First-principles data

1. low-density a-InGaZnO₄ (5.53 g/cm³) with interstitial H, 168-atom supercell, sample 7, E_F at the CBM, referenced to ½H₂: r2SCAN meta-GGA (remark: a learned potential made the glass; not checked against measurements; includes a lasting rearrangement of the glass) most-stable-site formation energy (charge -1, OH plus two adjacent trapped electrons) -0.28 eV
2. an O vacancy in amorphous In-Ga oxide (In:Ga = 3:1), 180-atom sample no. 1, Fermi level at the conduction band minimum, against ½O2: HISS (remark: a learned potential made the glass; not checked against measurements; corrected for the glass's own relaxation) ΔE_f of the most stable configuration among the sites, q = 0 2.43 eV
3. hydrogen interstitial (H_i) in amorphous Ga-Zn oxide with Ga:Zn = 1:5, 150-atom supercell, sample 6, E_F at the CBM, referenced to ½H₂: HISS (remark: a learned potential made the glass; not checked against measurements; includes a lasting rearrangement of the glass) most-stable-site formation energy (charge -1, OH plus two adjacent trapped electrons) 0.37 eV
4. H interstitial in amorphous In-Ga-Zn-O (In:Ga:Zn = 4:1:1), 174-atom supercell, sample 5, E_F at the CBM, referenced to ½H₂: HSE06 (relaxed in HSE06) (remark: a learned potential made the glass; not checked against measurements) formation energy at the most stable site in charge state -1 (hydride only at charge -1) 0.52 eV
5. oxygen vacancy (V_O) in amorphous indium gallium zinc oxide with In:Ga:Zn = 3:2:1, 174-atom supercell, sample 8, E_F at the CBM, referenced to ½O₂: HISS (remark: a learned potential made the glass; not checked against measurements) ΔE_f of the most stable configuration among the sites, q = +2 3.28 eV, ΔE_f of the most stable configuration among the sites, q = 0 2.52 eV
6. H interstitial in amorphous In-Ga-Zn-O (In:Ga:Zn = 2:2:1), 168-atom supercell, sample 4, E_F at the CBM, referenced to ½H₂: HISS (remark: a learned potential made the glass; not checked against measurements; includes a lasting rearrangement of the glass) most-stable-site formation energy (charge -1, OH plus two adjacent trapped electrons) -0.91 eV
7. H interstitial in amorphous In-Ga-Zn-O (In:Ga:Zn = 3:1:2), 168-atom supercell, sample 5, E_F at the CBM, referenced to ½H₂: r2SCAN meta-GGA (remark: a learned potential made the glass; not checked against measurements) ΔE_f of the most stable configuration among the sites, q = +1 -1.32 eV, formation energy at the most stable site in charge state -1 (hydride only at charge -1) 1.00 eV
8. an O vacancy in amorphous Ga-Zn oxide (Ga:Zn = 1:1), 162-atom sample no. 6, Fermi level at the conduction band minimum, against ½O2: r2SCAN meta-GGA (remark: a learned potential made the glass; not checked against measurements) ΔE_f of the most stable configuration among the sites, q = +2 3.06 eV, ΔE_f of the most stable configuration among the sites, q = 0 2.97 eV
9. oxygen vacancy in amorphous In–Ga–O (In:Ga = 1:2), 180-atom supercell, sample 3, E_F at the CBM, referenced to ½O₂: HSE06 hybrid DFT (remark: a learned potential made the glass; not checked against measurements) ΔE_f of the most stable configuration among the sites, q = +2 2.52 eV, ΔE_f of the most stable configuration among the sites, q = 0 2.81 eV
10. hydrogen interstitial (H_i) in amorphous Ga-Zn oxide with Ga:Zn = 1:2, 156-atom supercell, sample 7, E_F at the CBM, referenced to ½H₂: r2SCAN meta-GGA (remark: a learned potential made the glass; not checked against measurements) ΔE_f of the most stable configuration among the sites, q = +1 -1.12 eV, formation energy at the most stable site in charge state -1 (hydride only at charge -1) 0.24 eV
11. H interstitial in amorphous In-Ga-Zn-O (In:Ga:Zn = 2:1:1), averaged across samples, E_F at the CBM, relative to half the H₂ energy: r2SCAN meta-GGA (remark: a learned potential made the glass; not checked against measurements) ΔE_f of the most stable configuration among the sites, q = +1 -1.39 eV, formation energy at the most stable site in charge state -1 (hydride only at charge -1) 0.91 eV
12. hydrogen interstitial (H_i) in amorphous In-Zn oxide with In:Zn = 2:1, 168-atom supercell, sample 1, E_F at the CBM, referenced to ½H₂: r2SCAN meta-GGA (remark: a learned potential made the glass; not checked against measurements) ΔE_f of the most stable configuration among the sites, q = +1 -1.59 eV, formation energy at the most stable site in charge state -1 (hydride only at charge -1) 1.16 eV
13. an O vacancy in amorphous In-Ga-Zn oxide (In:Ga:Zn = 2:1:2), 161-atom sample no. 2, Fermi level at the conduction band minimum, against ½O2: HSE06 hybrid DFT (remark: a learned potential made the glass; not checked against measurements) ΔE_f of the most stable configuration among the sites, q = +2 1.78 eV, ΔE_f of the most stable configuration among the sites, q = 0 2.08 eV